DFT results

formula & symmetry & system & functional & result \\
\hline
MgGa2Te4 & P-42m & - & DFT-PBEsol & photon energy at which the absorption coefficient reaches 10 μm⁻¹ 1.744 eV; reflectivity at 589 nm 33.96 %; RI at 589 nm 3.603; extinction coefficient at 589 nm 0.798; RI at 193 nm 1.226; extinction coefficient at 193 nm 2.364 \\
cubic AlGaBr$_{6}$ & Fm$\bar{3}$m & - & LAK & E$_{f}$ -0.83 eV/atom \\
rhombohedral ZnSnCl$_{6}$ & R$\bar{3}$ & - & DFT-r2SCAN & K$_{0}$ 33 GPa \\
trigonal HfSn$_{3}$S$_{7}$Te & P3m1 & - & r²SCAN+rVV10 & E$_{f}$ -0.81 eV/atom \\
rhombohedral UCdO$_{4}$ & - & +4.5% biaxial strain in the (0001) plane & DFT-r2SCAN & minimum optical phonon frequency ω$_{min}$ at the Γ point (imaginary modes negative) 86.11 1/cm; mean electronic dielectric constant ε$_{∞}$ 6.193; polarization-averaged long-wavelength refractive index 2.489; birefringence Δn (n$_{e}$ − n$_{o}$) -0.285 \\
δ′-dititanium nitride & - & +2.25% biaxial strain in the (110) plane & DFT (LDA) & density of states N(E) averaged over approximately E$_{F}$ ± 0.2 eV 0.425 states/eV per atom \\
cubic TaAg & Pm$\bar{3}$m & on the lattice of TaRu & AM05 & density of states N(E) averaged over approximately E$_{F}$ ± 0.2 eV 0.650 states/eV per atom; average Fermi velocity 3.453 10⁵ m/s \\
C2Cl2FNS & P212121 & +1.2% biaxial strain in the (001) plane & rVV10 & m$_{e}$* 2.70 m_0 \\
orthorhombic RbCuMgS$_{2}$ & Cmme & - & PET-OMAD-S (machine-learned potential) & E$_{f}$ -1.02 eV/atom \\
Cu2InAlS2Se2 & P1 & at 3 GPa & SCAN0 & calculated E$_{g}$ (direct) 2.796 eV \\
monoclinic Sr$_{2}$Ni$_{2}$SnSi$_{3}$ & Cm & -0.75% uniaxial strain along [100] & HISS & density of states N(E) averaged over approximately E$_{F}$ ± 0.4 eV 0.290 states/eV per atom; E$_{strained}$ − E$_{unstrained}$ 0.408 meV per atom; axial stress under uniaxial loading (tensile positive) -0.906 GPa \\
NpNi2Si2 & I4/mmm & +2.25% biaxial strain in the (110) plane, other dimensions held & mBEEF & density of states N(E) averaged over approximately E$_{F}$ ± 0.4 eV 0.985 states/eV per atom; spin polarisation near the Fermi level -8.07 %; maximum site-projected spin moment 3.478 μB \\